DFT results

Within r2SCAN+rVV10, tetragonal Ga₈Sr₄Ge₁₅ (I4̄2m) is found to have a magnetic moment per atom of 0.0 Bohr magnetons per atom.

r-BS (R-3m) was studied in HSE06+D3, where its magnetic moment per atom equals 0.0 Bohr magnetons per atom.

In7HfO12 (R-3) was studied in r²SCAN, where its magnetic moment per atom equals 0.0 Bohr magnetons per atom.

rhombohedral Li₂BC (R3m) was studied in GGA-PBEsol, where its magnetic moment per atom equals 0.0 Bohr magnetons per atom.

Within r2SCAN+rVV10, tetragonal ordered CaSnTe₁.₅Se₀.₅ (P4mm) is found to have a magnetic moment per atom of 0.0 Bohr magnetons per atom.

Within r2SCAN+rVV10, CdSnS (Pmn21) is found to have a magnetic moment per atom of 0.0 Bohr magnetons per atom.

Within r2SCAN+rVV10, SbTeSe (C2/m) is found to have a magnetic moment per atom of 0.0 Bohr magnetons per atom.

TlBa6Ag3Te14 (P63/mcm) was studied in r2SCAN+rVV10, where its magnetic moment per atom equals 0.0 Bohr magnetons per atom.

Sn13Ge4 (Fd-3m) was studied in r²SCAN, where its magnetic moment per atom equals 0.0 Bohr magnetons per atom.

Within GGA-PBEsol, Be5Si3 (P63/mmc) is found to have a magnetic moment per atom of 0.0 Bohr magnetons per atom.

Within GGA-PBEsol, cubic Tc₄Mo₃Ta (Im3̄m) is found to have a magnetic moment per atom of 0.0 Bohr magnetons per atom.

trigonal SnPbGeTe₃ (P3m1) was studied in r2SCAN+rVV10, where its magnetic moment per atom equals 0.0 Bohr magnetons per atom.

La5Mg (P4/mmm) was studied in GGA-PBEsol, where its magnetic moment per atom equals 0.0 Bohr magnetons per atom.

rhombohedral NbTiO₂ (R3̄m) was studied in r2SCAN+U, where its magnetic moment per atom equals 0.1 Bohr magnetons per atom.

Within r²SCAN, rhombohedral Pb₆TeO₁₂ (R3) is found to have a magnetic moment per atom of 0.0 Bohr magnetons per atom.

KPbBi (Pnma) was studied in r2SCAN+rVV10, where its magnetic moment per atom equals 0.0 Bohr magnetons per atom.

B2 PdBe (Pm-3m) was studied in r²SCAN, where its magnetic moment per atom equals 0.0 Bohr magnetons per atom.

LiCu3Re6Te3Se6S2 (R-3c) was studied in r²SCAN, where its magnetic moment per atom equals 0.0 Bohr magnetons per atom.

trigonal In₂₃Rb₆Sb₁₇ (P3) was studied in r2SCAN+rVV10, where its magnetic moment per atom equals 0.0 Bohr magnetons per atom.

Within r²SCAN, rhombohedral In₂La₃Ca₃ (R3̄m) is found to have a magnetic moment per atom of 0.0 Bohr magnetons per atom.

Within vdW-DF-cx, trigonal InY₂Te₄ (P3m1) is found to have a magnetic moment per atom of 0.0 Bohr magnetons per atom.

Within HSE, Rb2Hf3O6(O2) (P-1) is found to have a magnetic moment per atom of 0.0 Bohr magnetons per atom.

Within r2SCAN+U, Sr3Fe3NbSi2O14 (P321) (remark: the magnetic order is undecided) is found to have a magnetic moment per atom of 0.2 Bohr magnetons per atom.

hexagonal Cd₃Mg₂Ba₃ (P6₃/mcm) was studied in r²SCAN, where its magnetic moment per atom equals 0.0 Bohr magnetons per atom.

Hf6CO (P-31c) was studied in r²SCAN, where its magnetic moment per atom equals 0.0 Bohr magnetons per atom.

trigonal ZnLaBa₂Te₂ (P3̄m1) was studied in r²SCAN, where its magnetic moment per atom equals 0.0 Bohr magnetons per atom.

Within HSE06+D3, cubic hafnium monosilicide (F4̄3m) is found to have a magnetic moment per atom of 0.0 Bohr magnetons per atom.

tetragonal Al₃RuRe₄ (P4/mmm) was studied in GGA-PBEsol, where its magnetic moment per atom equals 0.0 Bohr magnetons per atom.

Within r2SCAN+rVV10, K6MgAu8 (Immm) is found to have a magnetic moment per atom of 0.0 Bohr magnetons per atom.

Within r2SCAN+rVV10, trigonal SnGaKSi₄P₂ (P3m1) is found to have a magnetic moment per atom of 0.0 Bohr magnetons per atom.

Within r²SCAN, hexagonal Mo₂VKSe₆ (P6̄2m) is found to have a magnetic moment per atom of 0.0 Bohr magnetons per atom.

Within r2SCAN+rVV10, orthorhombic CoHoCsSe₃ (Cmcm) (remark: 4f moments left out) is found to have a magnetic moment per atom of 0.0 Bohr magnetons per atom.